DFT results

Compound; Space group; Case; Theory; Remark; Highest Γ-point phonon frequency [cm-1]
rhombohedral Se5Sn7Te2; R-3m; with the lattice vectors of Pb7Se5Te2; r2SCAN; without LO-TO splitting; 137